Computed values

tantalum nitride Ta2N in P4_2/mnm, (201) surface plane
functional: r²SCAN
surface energy: 2.61 J/m2